With HSE06, we obtain for a neutral Pd vacancy (site 2 of 5) in WMnPd14 (space group P4/mmm) (32-atom cell, from the pure elements) (remark: doubtful: it includes the strain energy of another functional's geometry) an E_form of 1.55 eV.

With r2SCAN, we obtain for InCuSb (space group #216) a volume per atom of 22.2 Å^3/atom.

Calculations on N substituting for Se (site 1 of 2) in NbSe2 (space group P63/mmc) (3.12% N) with MGGAC (remark: doubtful: the cells may differ in a second way, such as a distortion that only some of them made, so their differences needn't come from the stated change) yield a density of electronic states g(E) within roughly 0.4 eV on either side of the Fermi level of 0.542 states/eV per atom.

Calculations on Ti₄NiAl₇(001) (space group #71) (d_slab = 6.0 Å) with HSE06 yield a density of electronic states g(E) within roughly 0.2 eV on either side of the Fermi level of 0.673 states/eV per atom.